DFT results

SiHF3* on Si-terminated TiSi2(021) (C49 phase, cell with a < c < b)
functional: rev-vdW-DF2
length of the longest F-Si bond within the adsorbed species: 1.59 angstrom
Si–H bond distance in the adsorbate: 1.47 angstrom

gallium nitride in P6_3mc, deformation-type intrinsic stacking fault (I2) on (0001), free-electron density of 2×10²⁰ /cm³
functional: LDA on r2SCAN geometries
remark: not checked against measurements
planar fault energy: 36.5 mJ/m²

anatase-type TiO2–SnO2 superlattice with (001) stacking, 3 cation layers alternating with 1, no applied stress, P-4m2 space group
functional: r2SCAN+rVV10
remark: not checked against measurements
calculated band gap E_g: 2.52 eV

third transition state in the aqueous cleavage of the Si-N bond of Si(NHSiH3)F2-NHSiH3 (a cluster model of silicon nitride) by F⁻, 3 further explicit waters, etchant at 1 mol/L, associative path; at this point: Si-F forms
functional: ωB97M-V/SMD//B3LYP-D4
Si-N WBO (bond to leaving group): 0.43
IAO charge on the central Si atom: 1.88 e
IAO charge on the leaving N: -0.95 e
Wiberg index of the developing Si···F bond: 0.12

180° domain wall on the (21-30) plane in wurtzite SiC, kinked IDB*, kink spacing 2½ cells, migrating by kink motion
functional: r2SCAN+rVV10
remark: not checked against measurements
domain wall energy per unit area: 540.9 mJ/m²
domain-wall migration barrier per unit area: 382.8 mJ/m²
field needed to eliminate the energy barrier to moving the whole wall at 0 K: 40 MV/cm
polarisation difference between the two domains separated by the wall: 382.8 μC/cm2

solid Al(C7H9N)Cl3 (C7H9N has SMILES Cc1cncc(C)c1), hypothetical molecular crystal, P-1, primitive cell containing 2 f.u., structure prototype: the Ga analog
functional: rev-vdW-DF2
ρ: 1.498 g/cm³
wavenumber of the softest optical mode at Γ: 24 cm⁻¹

Hf0.5Zr0.5O2 (polar orthorhombic, Pca2_1) co-doped with Al on 3.12% and Sc on 3.12% of cation sites, with charge-compensating vacancies on 1.56% of the O sublattice, zero external stress, random alloy modelled by one Hf15Zr15AlScO63 SQS
functional: r2SCAN+rVV10
V per cation: 33.49 Å^3
average anion off-centering along the polar direction, relative to the fluorite sites: 0.252 angstrom

Ru(0001) with a terrace Br density of 4.0 per nm², etch step *RuBr + *Br → RuBr2(g) (the Ru is an adatom, and takes Br from the terrace), 1.01 nm^2 surface supercell
functional: r2SCAN+rVV10
Ru-Br separation at the saddle point (bond formed in the reaction): 2.69 angstrom
Ru-Br distance at the transition state, a bond that the reaction breaks, shorter of two: 2.64 angstrom
Ru-Br distance at the transition state, a bond that the reaction breaks, longer of two: 3.00 angstrom
lower-bound estimate of the imaginary harmonic frequency at the transition state: 49 cm⁻¹